r²SCAN+rVV10 predicts that HF on InP(100)-(2×2) whose top layer is P dimers, each capped by one H (intact molecule, surface coverage 0.72 nm^-2) (remark: not checked against measurements) has an adsorption energy (negative if bound) of -0.38 eV.
r²SCAN+rVV10 gives ferroelectric orthorhombic (Pca2_1) HfO2(111) sandwiched between short-circuited Si-terminated NiSi2(111) electrodes (6 cation planes thick, fluorite-type NiSi2 strained to fit the film, abrupt single-domain model, polarization counted from cubic fluorite, planes counted from the interface that the polarization points away from) (remark: not checked against measurements; the electrode is strained by up to 6.5%) a density of states at the Fermi level in cation plane 1 of 0.028 per eV per cation, a density of states at the Fermi level in cation plane 2 of 0.0025 per eV per cation, a density of states at the Fermi level in cation plane 3 of 0.00013 per eV per cation, a density of states at the Fermi level in cation plane 4 of 0.00021 per eV per cation, a density of states at the Fermi level in cation plane 5 of 0.0042 per eV per cation and a density of states at the Fermi level in cation plane 6 of 0.067 per eV per cation.
PBE0-D3(BJ)/SMD//B3LYP-D4 predicts that the breaking of the Si-N bond by F⁻(aq) in silicon nitride modeled as the cluster Si(NH2)2F-NHSiH3 (no further explicit waters, etchant at 1 mol/L, associative path) (remark: this method missed its lab check; with so few waters the separated reactants lie too high, so the etchant seems too reactive; ωB97M-V's Si-N barriers are far below those from measured etch rates) has a Gibbs energy barrier at 25 °C (largest rise from the reactants or any minimum reached first) of 121.6 kJ/mol and a log10 of the Eyring rate per bond in s⁻¹ (25 °C, 1 mol/L of etchant) of -8.5.
PBE0-D3(BJ)/SMD//B3LYP-D4 with no outer waters and a literature proton hydration energy gives the aqueous equilibrium [In(OH)2(H2O)4]⁺ ⇌ [In(OH)3(H2O)3] + H⁺ (remark: the same calculation in ωB97M-V/SMD missed its lab check; the method's mean absolute error on like measurements is 4.1 log units) a pKa at 25 °C of 8.6.
rev-vdW-DF2 gives Cu(111) with adsorbed CHCHCCO a shortest bond from adsorbate C to surface Cu of 1.98 Å, a C-H bond length within the adsorbate of 1.10 Å, a longest C-C bond length within the adsorbate of 1.46 Å and a C-O bond length within the adsorbate of 1.17 Å.
PBE0-D3(BJ)//ωB97X-D3(BJ) gives the gas-phase dissociative electron attachment e⁻ + C6F12O → i-C3F7⁻ + CF3CF2CO (parent molecule: perfluoro(2-methyl-3-pentanone)) (remark: not checked against measurements) a thermochemical threshold energy at 0 K of 0.68 eV.
r²SCAN + defect scattering theory gives a W-on-Nb substitution (W_Nb) in Al3Nb (niobium trialuminide) in I4/mmm (D0_22 structure) (remark: not checked against measurements; only the initial slope, as a whole at.% may add far less; may not be converged with the cell's size; spin-orbit coupling would change it) a residual resistivity in the dilute limit (averaged over directions) of 21.0 μΩ cm per at.%, a residual resistivity in the dilute limit (along a) of 22.0 μΩ cm per at.% and a residual resistivity in the dilute limit (along c) of 18.9 μΩ cm per at.%.
dielectric-dependent range-separated hybrid r²SCAN gives N on S's site in free-standing monolayer PdS2 (pentagonal) a most stable charge with Fermi level in mid gap of 0.00 e, a highest stable charge of 1 e and a lowest stable charge of -1 e.
transition-state theory on rev-vdW-DF2//r²SCAN+rVV10 predicts that the reaction [C4H10O3P]* + Ru(tmm)(CO)3 → [C4H10O3P]Ru(tmm)(CO)2* + CO (Ru(tmm)(CO)3 = tricarbonyl(trimethylenemethane)ruthenium) at a full inhibitor layer of butylphosphonic acid (bound by BuPO3H2 + OH* → PC4H10O3* + H2O; 5.6 per nm²), less one molecule per cell, on Cu2O(100) model of the Cu native oxide, with 5.6 bridging OH sites per nm² (1.43 nm² slab cell, gas phase at 10 Pa) (remark: not checked against measurements; from a constrained structure, not a true saddle; other bonds change too; the final products' energy is unknown; the reference layer relaxed to a lower form; with estimated vibrations) has a log10 of the net rate per site in s⁻¹, ignoring competing reactions (150 °C) of -53.4, a log10 of the net rate per site in s⁻¹, ignoring competing reactions (250 °C) of -43.4 and a log10 of the net rate per site in s⁻¹, ignoring competing reactions (350 °C) of -36.7.
r²SCAN+rVV10 gives the reaction O-[C3H9Si]* + Ru(EtCp)2 → O-Ru(EtCp)* + [C3H9Si]EtCp (Ru(EtCp)2 = bis(ethylcyclopentadienyl)ruthenium) at a full inhibitor layer of (dimethylamino)trimethylsilane (bound by SiMe3(NMe2) + H* → SiC3H9* + C2H7N; 0.7 per nm²) on methylated amorphous SiO2 (a model of SiOCH), with 2.8 Si-CH3 and 1.4 OH per nm² (1.45 nm² cell) (remark: not checked against measurements; one patch of a glass that a learned potential made; the slab may have a lower form) a reaction energy (from the separated reactants to the adsorbed products) of 2.45 eV and a reaction energy (from the separated reactants to the separated products) of 3.54 eV.
PBEsol + dilute-defect thermodynamics gives a native Si interstitial (Si_i) in NiSi2 (nickel disilicide) in Fm-3m (in an interstitial hole (non-split), lowest formation energy among the sites found) (remark: not checked against measurements; which defect holds an off-stoichiometry is unsure) an effective (Arrhenius) formation energy at 300 °C (stoichiometric crystal) of 3.65 eV, an effective (Arrhenius) formation energy at 300 °C (0.2 at.% excess Ni) of 3.94 eV and an effective (Arrhenius) formation energy at 300 °C (0.2 at.% excess Si) of 3.23 eV.
DD-RSH-CAM gives interstitial Ti in zinc-blende GaP in F-43m (remark: a lower state may be missing; this method missed its lab check) a lowest stable charge of 0.00 e.
ωB97M-V//ωB97X-D3(BJ) predicts that gaseous SiH2(PMe3) (name: dihydrido(trimethylphosphine)silicon) (remark: not checked against measurements; the ion is at best metastable) has an anion vertical detachment energy (the anion is in loosely held pieces) of 1.20 eV.
optB88-vdW//rev-vdW-DF2 gives the reaction Ti(CH3CH(CH3)O)4(NH2)* → Ti(CH3CH(CH3)O)4* + NH2* on N/Ti-terminated TiN(100) (remark: this method puts whole depositions too far uphill) a reaction energy (each species adsorbed separately) of 0.37 eV.
r²SCAN+rVV10 gives Mg-doped m-HfO2 (P21/c), 3.12 cat% Mg, with 1.56% compensating O vacancies (+1% biaxial strain relative to the polar phase's (111) plane, lowest-energy orientation for this phase, one Hf31MgO63 SQS cell) (remark: not checked against measurements) a computed band gap (counting any defect levels) of 4.3 eV.
PBEsol predicts that antipolar orthorhombic Hf0.5Zr0.5O2 (space group Pbca) in which aluminum and titanium substitute for 12.5% and 6.25% of the cations, respectively, and 3.12% of the oxygen sites are left empty to compensate (cell and ions relaxed to zero stress, single Hf13Zr13Al4Ti2O62 SQS cell) (remark: not checked against measurements) has a computed band gap (counting any defect levels) of 2.9 eV.
rev-vdW-DF2 gives AlBr3 adsorbed on Al/Sc-terminated Al3Sc(111) a zero-point energy change on adsorption of 0 eV, a net Bader charge on the adsorbate of -1.01 e, a work function change on adsorption (one adsorbate per 1.16 nm²) of 0.55 eV and a highest harmonic wavenumber of the adsorbate of 388 cm-1.
ωB97M-V//ωB97X-D3(BJ) gives the unimolecular gas-phase decomposition of SiCl(NH2)3 to SiCl(NH2)2 + NH2 (remark: not checked against measurements) a bond dissociation energy at 0 K of 4.84 eV.
r²SCAN on HSE06 geometries predicts that the Al-F pair (Al_Ga–F_i) in InGaZnO4 (IGZO) in P2/m (Ga and Zn ordered in rows, charge 0, spin 1/2, about C1 symmetry, nucleus: O with 1 Ga at 1.83 Å, 1 Al at 2.07 Å and 1 Zn at 2.20 Å, with the most spin) (remark: in a test radical the isotropic part was over 25% off the all-electron value) has an isotropic ¹⁷O hyperfine coupling a of -83.4 MHz and an axial ¹⁷O hyperfine coupling b (A∥ = a + 2b) of -99.6 MHz.
r²SCAN predicts that an O atom (bonded to 2 In, 1 Ga and 1 Zn; 3.15 Å from the defect) at an O vacancy (charge +2; the missing O was bonded to 2 In and 2 Zn; nearest metals In at 2.0 Å, Zn at 2.4 Å, In at 2.7 Å, Zn at 2.8 Å and In at 3.4 Å) in amorphous mixed oxide of indium, gallium and zinc in the atomic proportions 4:1:1 (remark: not checked against measurements; a learned potential made the glass; includes a lasting rearrangement of the glass; without the cell's charged background, about 0.2 eV higher per unit of positive charge; with the core hole its sign may differ) has an initial-state O 1s binding-energy shift (relative to its element's mean in the defect-free film) of 0.33 eV and an initial-state O 1s binding-energy shift (relative to the same atom without the defect) of 0.20 eV.
HSE06 predicts that a Sb-on-As substitution (Sb_As) in As2Se3 (arsenic selenide) in C2/m (4i Wyckoff site, 3 Se neighbours, mean distance 2.47 Å, chemical potentials set to the elemental phases) (remark: not checked against measurements) has a formation energy with Fermi level in mid gap of -0.40 eV, a most stable charge with Fermi level in mid gap of 0.00 e and a formation energy with Fermi level at valence band top (charge 0) of -0.40 eV.
r²SCAN predicts that interstitial boron at the coincidence interface joining Si-terminated CoSi2(111) and Ta-terminated WC-type TaN(0001) (areal solute density 1/0.86 nm⁻², commensurate 7:12 surface cells, θ = 10.9°, ε(TaN) = -2.2%, -2.2%) (remark: not checked against measurements; an idealized interface, with no sites tried inside the TaN; the conductor would break within itself first) has a free-surface segregation energy from an interstitial site in bulk CoSi2 (negative if bound) (solute on the CoSi2 fracture surface) of -1.96 eV.
ωB97X-D3(BJ) predicts that gaseous NiOCl⁻ (triplet, anion of: chlorooxonickel) has a Hirshfeld charge on the Ni atom of -0.01 e, a Hirshfeld charge on the O atom of -0.55 e, a Hirshfeld charge on the Cl atom of -0.44 e, a Hirshfeld spin population on the Ni atom of 1.29, a Hirshfeld spin population on the O atom of 0.65 and a Hirshfeld spin population on the Cl atom of 0.06.
harmonic transition-state theory on rev-vdW-DF2 gives HCl(ads) + O(ads) → OH(ads) + Cl(ads) on Al/Ni-terminated NiAl(110) (remark: this method missed its lab check on barriers; a lower minimum lies just before the saddle) a log10 of the forward rate constant in s⁻¹ (200 °C, per site at unit coverages) of 12.5, a log10 of the forward rate constant in s⁻¹ (300 °C, per site at unit coverages) of 12.3 and a log10 of the forward rate constant in s⁻¹ (400 °C, per site at unit coverages) of 12.1.